Calculated properties

| Compound | Space group | Theory | Reflectance (450 nm) [%] | Reflectance (550 nm) [%] | Reflectance (633 nm) [%] | Reflectance (650 nm) [%] |
|---|---|---|---|---|---|---|
| MgCu₄Zn₈ | I4/mmm | r2SCAN meta-GGA | 73 | 79 | 79 | 79 |
| Mg2AgGa2Al2 | C2/m | r2SCAN meta-GGA | 74 | 71 | 70 | 70 |
| Y₉C₄OI₈ | Pmmn | r²SCAN+rVV10 | 22 | 23 | 21 | 21 |
| Ti₆IrTe₂ | P-62m | r2SCAN meta-GGA | 52 | 53 | 59 | 60 |
| Mg₅Ir₆Si | Immm | r2SCAN meta-GGA | 48 | 50 | 45 | 46 |
| Zr4AgAuN2 | Amm2 | r2SCAN meta-GGA | 45 | 55 | 57 | 58 |
| SrZn₃Al₄ | P4/mmm | r2SCAN meta-GGA | 64 | 58 | 55 | 53 |
| Pd₅PtAs | P4/mmm | r2SCAN meta-GGA | 55 | 57 | 60 | 61 |
| BaGeF | R-3m | r2SCAN meta-GGA | 37 | 34 | 36 | 35 |
| Pd3Zn2Al2 | R-3m | r2SCAN meta-GGA | 56 | 75 | 78 | 78 |
| Y3IrAl3SnGe | P-6 | r2SCAN meta-GGA | 49 | 50 | 49 | 50 |
| Ca₂IrCuGa | Imm2 | r2SCAN meta-GGA | 46 | 50 | 50 | 50 |
| Rh₃Be₅ | Cmmm | r2SCAN meta-GGA | 51 | 52 | 56 | 56 |
| Sr₂TlN | Cmcm | r²SCAN+rVV10 | 40 | 34 | 44 | 46 |
| In₂AlSe₄ | I-42m | r²SCAN+rVV10 | 24 | 21 | 19 | 18 |
| Mg₆GaSn₅ | P2/m | r2SCAN meta-GGA | 72 | 71 | 70 | 69 |